DFT results

## single Cu adatom on a (1×1) Ni bilayer on Cu(100)
transition-state theory on PBEsol results
remark: not checked against measurements; the added element's arrangement is assumed; the prefactor is assumed, and may be tenfold off
surface exchange rate per path for the adatom at 25 °C: 1.5e-05 s⁻¹
surface exchange rate per path for the adatom at 100 °C: 0.046 s⁻¹
surface exchange rate per path for the adatom at 250 °C: 450 s⁻¹
surface exchange rate per path for the adatom at 400 °C: 72000 s⁻¹

## a single Mo adatom on Ta(110) with Ru in a quarter of its top layer
transition-state theory on r²SCAN+rVV10 results
remark: not checked against measurements; a lower route may have been missed; a lower site may have been missed; the added element's arrangement is assumed; the prefactor is assumed, and may be tenfold off
surface exchange rate per path for the adatom at 25 °C: 6.4e-08 s⁻¹
surface exchange rate per path for the adatom at 100 °C: 0.00066 s⁻¹
surface exchange rate per path for the adatom at 250 °C: 25 s⁻¹
surface exchange rate per path for the adatom at 400 °C: 8500 s⁻¹

## isolated Mo adatom on Mo(110) with 0.25 ML of Pb substituted into the surface layer
transition-state theory on r²SCAN+rVV10 results
remark: not checked against measurements; the adatom is metastable, as it's lower once it enters or rearranges the surface; the added element's arrangement is assumed; the prefactor is assumed, and may be tenfold off
surface exchange rate per path for the adatom at 25 °C: 1.2e-15 s⁻¹
surface exchange rate per path for the adatom at 100 °C: 4.4e-10 s⁻¹
surface exchange rate per path for the adatom at 250 °C: 0.00096 s⁻¹
surface exchange rate per path for the adatom at 400 °C: 3.1 s⁻¹

## isolated Mo adatom on a pseudomorphic Au monolayer on W(110)
transition-state theory on PBEsol with r²SCAN+rVV10's prefactor results
remark: not checked against measurements; the added element's arrangement is assumed; the prefactor is assumed, and may be tenfold off
surface exchange rate per path for the adatom at 25 °C: 79 s⁻¹
surface exchange rate per path for the adatom at 100 °C: 9700 s⁻¹
surface exchange rate per path for the adatom at 250 °C: 2.4e+06 s⁻¹
surface exchange rate per path for the adatom at 400 °C: 5e+07 s⁻¹